{"formula": "orthorhombic-phase Hf0.5Zr0.5O2 with TiN(111) top and bottom electrodes and 5.6 O atoms added per nm²", "case": "N atom (bonded to 5 Ti at 2.00 to 2.15 Å; 2.1 Å from the defect's centre; 1.1 Å into the electrode from the electrode's outer plane that the polarization points towards) (the lower in binding energy of 2 such) at a Ti vacancy (in the electrode's outer plane that the polarization points towards) in a stack", "xc": "PBEsol ΔSCF on r²SCAN geometries", "remark": "atoms' shifts narrowly missed their lab check; one small model of the interface; the oxide has a head-to-head domain wall", "core-level N 1s binding-energy shift (relative to the same atom without the defect) [eV]": -0.67, "initial-state part of the N 1s shift (relative to the same atom without the defect) [eV]": -0.58, "final-state (screening) part of the N 1s shift (relative to the same atom without the defect) [eV]": -0.09}
{"formula": "gas-phase reaction [Zn(iBu)2]2 → 2 Zn(iBu)2", "xc": "r²SCAN-D4//PBE0-D3(BJ)", "remark": "not checked against measurements; the dimer is a loose pair", "dissociation enthalpy at 298 K [kJ/mol]": 23.2}
{"formula": "a-Si3N4 with an areal density of 4.3 per nm² for NH2 and 4.3 per nm² for NH", "case": "reaction N-H* + Ru(tmm)(CO)3 → N-Ru(CO)3(tmm·H)* (Ru(tmm)(CO)3 = tricarbonyl(trimethylenemethane)ruthenium), at a gas pressure of 10 Pa, in a 1.16 nm² simulation cell", "xc": "transition-state theory on rev-vdW-DF2//r²SCAN+rVV10", "remark": "this method missed its lab check on sticking probabilities; its edge-sharing tetrahedra may be unusually reactive; one patch of a glass that a learned potential made; the adsorbed and transition states count from slightly different forms of the surface; the reference surface relaxed to a lower form; the saddle may be that of another motion; the slab has a lower form; with estimated vibrations", "Arrhenius activation energy of the reaction from the adsorbed state (250 °C) [eV]": 0.94, "log10 of the rate constant of the reaction from the adsorbed state in s⁻¹ (250 °C)": 3.6, "log10 of the forward rate per site in s⁻¹, ignoring the reverse reaction (250 °C)": -4.7}
{"formula": "gas-phase reaction cyclo[CH(SiI3)CHCHCHCH] → cyclo[C(SiI2)CHCHCHCH] + HI", "xc": "r²SCAN-D4//PBE0-D3(BJ)", "remark": "the same calculation in ωB97M-V missed its lab check on main-group barriers; the saddle lies below the separated products", "activation enthalpy at 298 K (one step) [kJ/mol]": 241.1}
{"formula": "α-cristobalite SiO2(101) slab with single (Q3) silanols at a coverage of 4.9 nm⁻²", "case": "surface O atom (bonded to Si, and to Al of the adsorbate; 0.3 Å below the adsorbate-free surface's top heavy atom) beside the adsorbed product of the step O-SiMe3* + [AlMe2(OiPr)]2 → O-Al2Me3(OiPr)2* + SiMe4 (earlier: SiMe3(NMe2) binds at O-H and loses NMe2 as HNMe2), adsorption density 0.61 nm⁻²", "xc": "r²SCAN ΔSCF on r²SCAN+rVV10 geometries", "remark": "its lab check passed, but had no case like this; the product may have lower forms", "core-level O 1s binding energy (from the vacuum level of the adsorbate-free surface, calibrated to one measured line) [eV]": 536.79, "core-level O 1s binding-energy shift (relative to the substrate's own line) [eV]": -1.18, "initial-state part of the O 1s shift (relative to the substrate's own line) [eV]": -0.97, "final-state (screening) part of the O 1s shift (relative to the substrate's own line) [eV]": -0.21}
{"formula": "SrPdAs", "sg": "P6_3/mmc", "case": "r²SCAN geometry", "xc": "PBEsol", "product ρλ of resistivity and mean free path (constant mean free path, along a) [×10⁻¹⁶ Ω m²]": 11.3, "product ρλ of resistivity and mean free path (constant mean free path, along c) [×10⁻¹⁶ Ω m²]": 61.6, "product ρλ of resistivity and mean free path (constant mean free path, from the conductivity's mean over directions) [×10⁻¹⁶ Ω m²]": 15.5}
{"formula": "gaseous bis(1-dimethylamino-2-methyl-2-propoxo)nickel (Ni(dmamp)2)", "case": "Ni atom (bonded to 2 O and 2 N), isolated molecule", "xc": "HSE06 ΔSCF on r²SCAN+rVV10 geometries", "remark": "its lab check passed, but lacked some of these elements; functionals disagree widely; less sure for a transition metal in a compound", "core-level Ni 2p3/2 binding-energy shift (relative to Ni bonded to 4 C in gaseous Ni(CO)4) [eV]": -1.67}
{"formula": "a-SiCN:H with 39 at.% H (modeled as Si36N22C28H54)", "case": "reaction Si-CH3 + NH3 → Si-NH2 + CH4 of one molecule with one Si-CH3 bond, site selected as typical, Si–C distance 1.87 Å, first shell of 2 N and 2 C for the attacked Si, 3 H and 1 Si for the leaving C, Si–C–neighbor angles 107°, 111°, 115°", "xc": "r²SCAN on r²SCAN+rVV10 geometries", "remark": "barely checked against measurements; the glass is a bond-switching model; probably about 0.2 eV too low, to judge by coupled cluster on molecules", "transition-state energy (relative to the free gas and the empty glass) [eV]": 2.51}
{"formula": "wurtzite AlN with Mg on 12.5% of the cation sites and Si on 12.5% of the cation sites", "case": "stress-free, one quasi-random Al36Mg6Si6N48 cell, single domain", "xc": "PBEsol", "remark": "the same calculation in r2SCAN+rVV10 missed its lab check", "piezoelectric constant d33 [pm/V]": 6.5, "piezoelectric constant d31 [pm/V]": -2.7, "piezoelectric constant d15 [pm/V]": -3.3, "piezoelectric constant d33,f of a clamped film (along c) [pm/V]": 4.78}
{"formula": "Hf0.5Zr0.5O2 in the tetragonal P42/nmc structure with Gd replacing 6.25% of the cations, charge-balanced by vacancies on 1.56% of the O sites", "case": "polar-phase (111) in-plane lattice, ε∥ = -3%, this phase in its lowest-energy epitaxial orientation, single quasirandom Hf15Zr15Gd2O63 supercell", "xc": "HSE06 on r²SCAN+rVV10 geometries", "remark": "the same calculation in r2SCAN+rVV10 missed its lab check; the tetragonal cell is distorted, and is tetragonal only on average", "energy relative to the polar Pca21 film [meV per formula unit]": -48.4}
{"formula": "hafnon (hafnium orthosilicate)", "case": "O-site vacancy complexed with a Si-site vacancy, charge -3, spin 1/2, about Cs symmetry, nucleus: O with 1 Si at 1.60 Å and 2 Hf at 2.11 to 2.25 Å, 5.74 Å from the atom with the most spin", "xc": "HSE06", "net p spin on the atom (in its PAW sphere) [electrons]": 0.004}
{"formula": "adlayer of atomic Si on Si-terminated IrSi(011) (axes b < a < c)", "case": "surface cell area 1.57 nm²", "xc": "r²SCAN+rVV10//rev-vdW-DF2", "remark": "not checked against measurements; lies above a mixture of thinner and denser layers in rev-vdW-DF2", "mean formation energy per adsorbate (5.1 per nm², against SiH4(g) and H2(g)) [eV]": -0.49}
{"formula": "bare W(110) slab", "case": "reaction Hf(OtBu)4 → C16H35HfO4* + H* (by C-H scission; Hf(OtBu)4 = tetrakis(tert-butoxo)hafnium) at a full inhibitor layer of ethanol (bound by EtOH → C2H5O* + ½ H2; 6.7 per nm²), less one molecule per cell,, 1.48 nm² supercell", "xc": "rev-vdW-DF2//r²SCAN+rVV10", "remark": "not checked against measurements; the inhibitors move aside, over an unknown barrier; the reference layer relaxed to a lower form", "reaction energy (from the separated reactants to the adsorbed products) [eV]": 0.69}
{"formula": "extra K atom in organosilicate glass (SiCOH) with CH2 as a quarter of its bridges", "case": "q = +1, EF = Eg/2 above the VBM, average of the lowest-energy sites of all cells", "xc": "PBEsol on r²SCAN geometries", "remark": "not checked against measurements; the glass is a bond-switching model", "solution energy (against bulk K) [eV]": -1.42, "solution energy (against a free K atom) [eV]": -2.35}
{"formula": "elementary step CH3CCH2N(CH3)CH3* → N(CH3)2* + CH3CCH2* on NiSi(111) with mixed Ni/Si termination", "xc": "RPBE//rev-vdW-DF2", "activation barrier from the adsorbed reactant [eV]": 0.87}
{"formula": "Ta(CO)4* → Ta(CO)3* + CO* on Si-terminated TaSi2(10-12)", "xc": "rev-vdW-DF2", "remark": "the barrier may be too low, as DFT didn't follow the whole path", "Ta-C distance in the transition state (breaking bond) [Å]": 3.47, "magnitude of the transition state's imaginary frequency (rigid slab) [cm-1]": 33, "net Bader charge on the adsorbate in the transition state [e]": -0.28, "zero-point correction to the forward barrier [eV]": 0.00}
{"formula": "the reactant complex of the gas-phase ligand exchange MoO2I2 + BH3 → MoH(O)2I + BH2I", "case": "singlet", "xc": "r²SCAN-D4//ωB97X-D3(BJ)", "remark": "not checked against measurements", "enthalpy at 298 K relative to the separated reactants [kJ/mol]": -95.6}
{"formula": "bare CoSi2(111), ending in a Si-Co-Si trilayer", "case": "removal of one surface atom as Co(g), 1.10 nm² cell", "xc": "rev-vdW-DF2//r²SCAN+rVV10", "remark": "not checked against measurements; an upper bound", "removal energy (at the easiest site found, with any ligands taken from the surface) [eV]": 6.63}
{"formula": "interstitial N2 in a-InGaZnO4", "case": "next to a void, where at charge 0 it settles as molecular N2, both N atoms lacking metal bonds, Fermi level at the bottom of the conduction band, N2 gas as the reference state", "xc": "HSE06", "remark": "a learned potential made the glass; not checked against measurements; without dispersion; one site in one model", "formation energy (charge 0) [eV]": 1.44}
{"formula": "TiSnSb", "sg": "Fddd", "case": "r2SCAN-optimized geometry with lattice parameters a < b < c", "xc": "LAK", "ballistic conductance per area (across the (111) plane) [×10¹⁵ S/m²]": 0.374}
{"formula": "wurtzite Al0.75Sc0.25N:Ge with 6.25% cation-site substitution and 2.08% of cation sites vacant for charge compensation", "case": "relaxed lattice parameters and positions (zero stress), one Al32Sc12Ge3N48 SQS, no configurational averaging", "xc": "r²SCAN+rVV10", "remark": "not checked against measurements", "lattice constant a [Å]": 3.224, "lattice constant c [Å]": 5.014}
{"formula": "5-layer stack of WS2 in AbA BcB CbC BaB AcA stacking", "case": "stacking written from the bottom layer up, anion sites capitalized", "xc": "optB86b-vdW", "remark": "not checked against measurements", "valence band maximum relative to the vacuum above [eV]": -5.416, "conduction band minimum relative to the vacuum above [eV]": -4.332}
{"formula": "SO2 adsorbed on bare Cu(111)", "case": "coverage 1.14 per nm², intact", "xc": "rev-vdW-DF2", "shortest bond from adsorbate S to surface Cu [Å]": 2.32}
{"formula": "amorphous ternary oxide containing indium and gallium in a mole ratio of 3 to 1", "case": "O atom (neighbours Ga at 1.94 Å (which has 6 O), In at 2.06 Å (6 O), In at 2.12 Å (6 O)), defect-free, melt-quenched sample 4", "xc": "LAK ΔSCF on r²SCAN geometries", "remark": "not checked against measurements; a learned potential made the glass", "core-level O 1s binding-energy shift (relative to its element's mean in the defect-free film) [eV]": -0.40}